[RPBE ΔSCF on r2SCAN+rVV10 geometries] gaseous (cyclopentadienyl)indium (InCp), In atom (bonded to 5 C), isolated molecule (remark: its lab check passed, but lacked some of these elements; its calibration, in a metal, may not carry over): In 3d5/2 core-electron binding energy (CEBE) relative to vacuum after calibration to a single measured line = 450.52 eV
[HSE06 (relaxed in HSE06)] peroxide center from intrinsic hole trapping (q = +2) in amorphous indium-gallium-zinc oxide with a metal atom ratio of 2:1:3, on atoms within a few Å of an O site at the top of the valence band, originally bonded to Zn at 1.88 Å, Zn at 1.91 Å, Zn at 1.93 Å, Zn at 1.99 Å, Fermi level at the conduction band minimum, against the perfect film (remark: a learned potential made the glass; not checked against measurements, and a related check on crystals missed; one site in one model): defect formation energy, q = +2 = 2.68 eV
[rev-vdW-DF2] atomic F adsorbed on bare Ti(0001), coverage 0.84 per nm² (remark: the same calculation in r2SCAN+rVV10 missed its lab check; the program warned about an electronic state): adsorption energy, negative when adsorption is favourable = -6.75 eV, adsorption energy per half F2 molecule consumed, free F2 as reference = -5.57 eV
[HSE06 (relaxed in HSE06)] F on O's site in amorphous In-Ga oxide (In:Ga = 1:2) (remark: a learned potential made the glass; not checked against measurements): standard deviation σ of the site-resolved reaction energies for filling oxygen vacancies of charge 0 from ½F2 to give defects of charge +1 with the Fermi level at the bottom of the conduction band = 0.50 eV, standard deviation σ of the site-resolved reaction energies for filling oxygen vacancies of charge +2 from ½F2 to give defects of charge +1 with the Fermi level at the bottom of the conduction band = 0.67 eV
[transition-state theory on r2SCAN+rVV10] isolated Ir adatom on Ru(0001) under 3% biaxial tensile strain (remark: not checked against measurements): hopping rate per path in the easiest direction at 25 °C = 25 s⁻¹, hopping rate per path in the easiest direction at 100 °C = 4200 s⁻¹, hopping rate per path in the easiest direction at 250 °C = 1.4e+06 s⁻¹, hopping rate per path in the easiest direction at 400 °C = 3.5e+07 s⁻¹
[transition-state theory on rev-vdW-DF2//r2SCAN+rVV10] methyl-terminated amorphous SiO2 with residual OH (2.8 Si-CH3 and 1.4 OH per nm²), a model of SiOCH, reaction O-H* + Ru(tmm)(CO)3 → O-Ru(CO)3(tmm·H)* (Ru(tmm)(CO)3 = tricarbonyl(trimethylenemethane)ruthenium) at a full inhibitor layer of pivalic acid (bound by tBuCOOH + OH* → C5H9O2* + H2O; 0.7 per nm²), 1.45 nm² cell, gas at 10 Pa (remark: not checked against measurements; one patch of a glass that a learned potential made; the product can fall back, so it assumes a further step that takes 1 s; the slab may have a lower form; with estimated vibrations): log10 of the net rate per site in s⁻¹ at 150 °C, ignoring competing reactions = -14.9, log10 of the net rate per site in s⁻¹ at 250 °C, ignoring competing reactions = -14.8, log10 of the net rate per site in s⁻¹ at 350 °C, ignoring competing reactions = -14.6
[LAK + Landauer transport] Σ5 (001) twist grain boundary in C11b WSi2 (remark: the same calculation in r2SCAN missed its lab check on pure metals' clean boundaries; a lower structure may exist; sensitive to the cell, as the crystal has few channels): RA product = 18.7 fΩ m², mean electron reflection probability = 70.3 %, conductance per area from the Landauer formula = 0.03764 ×10¹⁵ S/m²
[r2SCAN+rVV10] hydrogenated amorphous silicon carbonitride (SiCN:H) with 39% H (modelled as Si36N22C28H54), reaction Si-H + HCl → Si-Cl + H2 of one molecule with one Si-H bond, lowest found in a search over such bonds (remark: this method missed its lab check on reaction energies; the glass is a bond-switching model): net reaction energy (zero at infinitely separated molecule and glass, byproduct evolved as free gas, exothermic negative) = -1.23 eV
[ωB97M-V without VV10//ωB97X-D3(BJ)] gaseous Sb(SiMe3)2, name: bis(trimethylsilyl)antimony (remark: not checked against measurements): isotropic static electronic polarizability = 26.7 Å³
[HSE] Si adsorbed on free-standing single-layer 2H-MoS2 (remark: not checked against measurements): binding energy of the free neutral atom to the sheet (positive if bound) = 1.17 eV
[LAK on r2SCAN geometries] InGaZnO4 (amorphous, quench rate = 270 K/ps), O atom (bonded to 1 In, 1 Ga and 1 Zn at 1.87 to 2.07 Å), defect-free, quenched sample 4 (remark: such values missed their lab check; a learned potential made the glass): ¹⁷O NMR quadrupolar coupling parameter C_Q = 5.17 MHz
[r2SCAN+rVV10] carbon-doped oxide (SiCOH) with one CH3 for every three Si (amorphous Si30C10O55H30 model), reaction Si-CH3 + H2O → Si-OH + CH4 of one molecule with one Si-CH3 bond, at one 1.83 Å bond picked as typical, with the attacked Si bonded to O at 1.61, O at 1.62, O at 1.64 and C at 1.83 Å, and the leaving C to 3 H and 1 Si at angles of 110°, 111° and 112° to the bond, in the product (remark: the glass is a bond-switching model): Bader charge on the attacked Si atom = 3.26 e, q_Bader(O of the molecule) = -1.45 e
[PBE0-D3(BJ)//ωB97X-D3(BJ)] gas-phase dissociative ionization e⁻ + HfCp2Cl2 → HfCpCl2⁺ + Cp + 2 e⁻ (remark: not checked against measurements): 0 K thermochemical threshold energy = 10.60 eV
[PBEsol ΔSCF on r2SCAN+rVV10 geometries] Mo(110) surface with a 1/2 ML (2×1) oxygen overlayer in threefold sites, Cl atom (bonded to 3 Mo of the surface) of reacted BCl3 (split into BCl2 (on Mo and O) and Cl (on Mo)), coverage 0.89 per nm² (remark: not checked against measurements; other products may be lower): Cl 2p3/2 core-level shift (CLS) from Cl bound to B in gas-phase BCl3 after conversion to the vacuum scale by adding the adsorbate-free surface's work function = -2.68 eV
[HSE] wurtzite GaN, native Ga interstitial (Ga_{i}), net spin 0 μB at charge +3 and 1 μB at charge +2 (remark: such values missed their lab check): reorganization energy in charge state +3, from the optimized geometry of charge state +2 = 0.79 eV, Huang–Rhys factor in charge state +3, starting from the geometry of charge state +2 = 27, effective mode energy in charge state +3, one-dimensional +3/+2 configuration coordinate = 26 meV, effective mode energy in charge state +2, one-dimensional +3/+2 configuration coordinate = 28 meV, PL FWHM (0 K, hole capture, initial charge +2) = 0.39 eV
[RPBE ΔSCF on r2SCAN+rVV10 geometries] adsorbate-free Ir(111), C atom (in C2H5Zn; bonded to 3 H and C) of reacted ZnEt2 (split into C2H5Zn (on Ir) and C2H5 (on Ir)), coverage 0.98 per nm² (remark: its lab check passed, but had no case like this; other products may be lower): C 1s BE (vs. EF, one-point calibration to experiment) = 283.82 eV
[r2SCAN with semicore states] In2O3 (amorphous), O atom (bonded to 4 In at 2.08 to 2.41 Å), defect-free, quenched sample 4 (remark: such values missed their lab check; a learned potential made the glass): ¹⁷O NMR quadrupolar coupling parameter C_Q = -2.98 MHz
[r2SCAN+rVV10] GaN (wurtzite), Ti content 12.5% of cation sites, compensating cation vacancies 4.17% of cation sites, stress-free, one quasi-random Ga40Ti6N48 cell (remark: not checked against measurements): vL along c at constant D = 7.61 km s⁻¹
[TASK] interstitial H near the interface of Hf0.5Zr0.5O2/SiO2 on Si(001), 2.8 Å into the amorphous SiO2 from interface 3, the second interface of SiO2 with Hf0.5Zr0.5O2, bonded to 1 O at charge +1, bonded to 1 Hf at charge -1 (remark: one site in one model; the same calculation in HSE06 missed its lab check): +1/-1 CTL with respect to the VBM of Si = 0.19 eV
[r2SCAN+rVV10 with HSE06 band edges] h-BN, interstitial C atom (C_{i}) (remark: a lower state may be missing): ZPL energy for electron capture by the 0 charge state = 3.33 eV, Franck–Condon shift for electron capture at charge 0 = 0.50 eV, mean phonon energy Eph for capture of an electron by the 0 charge state = 126 meV, Huang–Rhys factor S (lower bound, electron capture, q = 0) = 4.0, classical electron capture barrier for charge state 0 = 3.97 eV, PL band width W(300 K) for electron capture by the 0 state = 0.60 eV
[r²SCAN] w-AlN, substitutional Sn on the Al site (SnAl), charge +1: Sn-N bond length (3 nearest N atoms) = 2.03 Å, Sn–N stretching force constant for the 3 nearest N neighbors = 13.8 eV/Å², 4th shortest Sn–N interatomic distance = 2.05 Å, k_stretch(Sn–N) for the 4th nearest N = 12.2 eV/Å²
[r²SCAN] O vacancy with one extra S atom near the interface between (001)-oriented bixbyite In2O3 and an amorphous Al2O3 overlayer, 0.0 Å into the bixbyite In2O3 from interface 1 (remark: one site in one model; not checked against measurements): sulfur binding energy (positive when bound, relative to the free atom) for a charge-conserving reaction at q = 0 = 5.14 eV, energy needed to detach the bound S as a free atom when EF lies at the bixbyite In2O3 valence band maximum (VBM) = 2.19 eV, binding energy relative to an isolated S atom with the Fermi level at midgap of bixbyite In2O3 (positive = bound) = 3.85 eV, energy cost of removing the bound S as a free atom with EF at the conduction band edge of bixbyite-phase In2O3 = 5.14 eV
[HSE06 ΔSCF on r2SCAN+rVV10 geometries] hydroxylated α-Al2O3(0001) surface with 15.3 bridging OH groups per nm², surface Al atom (bonded to 5 O, and to O of the adsorbate; 0.9 Å below the adsorbate-free surface's top heavy atom) beside the adsorbed product of the step OH* + CF3COOH → O2CCF3* + H2O, coverage 0.73 per nm² (remark: its lab check passed, but had no case like this; the product may have lower forms): Al 2p3/2 binding energy shift relative to the substrate peak = 0.26 eV
[ωB97M-V//ωB97X-D3(BJ)] the gas-phase dissociation TiPhCl3⁻ → TiCl3 + Ph⁻ (remark: not checked against measurements): dissociation energy D_0 = 4.03 eV
[r²SCAN] layered hexagonal (held flat) Al0.67Sc0.33N with Ca on 8.33% of the cation sites and O on 8.33% of the anion sites, stress-free, one quasi-random Al28Sc16Ca4N44O4 cell (remark: not checked against measurements): total energy difference with respect to the wurtzite phase = 106.4 meV per formula unit
[r²SCAN] wurtzite AlN with 8.33% Ca and 4.17% Ta on the cation sublattice, stress-free, one quasi-random Al42Ca4Ta2N48 cell, uniform polarization reversal through the layered hexagonal structure (remark: the same calculation in r2SCAN+rVV10 missed its lab check; real films switch at far lower fields): forward intrinsic coercive field (maximum-slope estimate from the switching path) = 25.8 MV/cm, homogeneous-switching coercive field from the path's steepest slope, backward = 26.0 MV/cm
[HSE] intermetallic K2SnBi (space group Pbcm, #57), r2SCAN structure, axes c < a < b (remark: without dispersion, so weakly bound layers or chains may lie too far apart; this method found a gap on its coarse mesh, which may be false): (ρ₀λ)_a, constant mean free path = 847 ×10⁻¹⁶ Ω m², product of bulk resistivity and electron mean free path for current along b, with constant mean free path = 552 ×10⁻¹⁶ Ω m², product of bulk resistivity and electron mean free path for current along c, with constant mean free path = 30.6 ×10⁻¹⁶ Ω m², ρλ product (constant mean free path, from the direction-averaged conductivity) = 84.1 ×10⁻¹⁶ Ω m²
[rev-vdW-DF2] reaction Ni(PF3)4(g) + 1/2 [AlI3]2(g) + 3/2 H2(g) → NiAl(s) + 4 PF3(g) + 3 HI(g) (remark: this method missed its lab check, putting depositions too far uphill): reaction energy without zero-point or thermal corrections = 3.81 eV, reaction Gibbs energy at 200 °C with all gaseous species at partial pressures of 1 bar = 0.48 eV, reaction Gibbs energy at 300 °C with all gaseous species at partial pressures of 1 bar = -0.13 eV, reaction Gibbs energy at 400 °C with all gaseous species at partial pressures of 1 bar = -0.74 eV
[r2SCAN+rVV10 on rescaled r2SCAN geometries] Hf (space group P63/mmc), interstitial O, under 1 bar each of H2O and H2, if no compound forms (remark: the same calculation in r2SCAN missed its lab check on heats of solution; beyond the dilute limit, so only a formal value): log₁₀ solubility of O (O/host atomic ratio) at 100 °C = 49.9, log₁₀ solubility of O (O/host atomic ratio) at 400 °C = 26.8, log₁₀ solubility of O (O/host atomic ratio) at 800 °C = 16.2
[ωB97M-V//ωB97X-D3(BJ)] the gas-phase dissociation TaF(NH2)⁺ → TaF + NH2⁺ (remark: not checked against measurements; a ground state's spin is unsure): dissociation energy D_0 = 8.27 eV
[a mean-field microkinetic model on RPBE//rev-vdW-DF2 (worse than guessing on published processes)] thermal ALD of CuAl2 on Al-terminated θ-CuAl2(001) from Cu(dmap)2, then Al(CH3)2Cl, then H2, doses: 10 Pa for 2 s then 100 Pa for 10 s then 100 Pa for 10 s, with 5 s purges, dmap: 1-dimethylamino-2-propoxide (remark: this model missed its lab check; the precursor already loosens a ligand as it lands; the model has no sink for the precursor's carbon, so any that stays limits growth; saturation is unsure, as dense layers rebuild the surface; growth, off the film's composition, with solid Al2O3 favoured; the co-reactant alone keeps depositing its own metal): net Al loading per cycle at T = 300 °C = 2.3 atoms/nm², net Cu loading per cycle at T = 300 °C = 0.18 atoms/nm²
[RPBE] substitutional Zn on Ti sites at the (011) twin boundary in C54 TiSi2, 0.88 solute atoms per nm², with a the shortest axis and c the longest (remark: not checked against measurements): E_seg (best site, relative to the matching site in bulk TiSi2, negative if bound) = -0.59 eV